NiCu3Al2 [P-3m1]
functional: PBEsol
remark: without LO-TO splitting
highest Γ-point phonon frequency: 317 cm⁻¹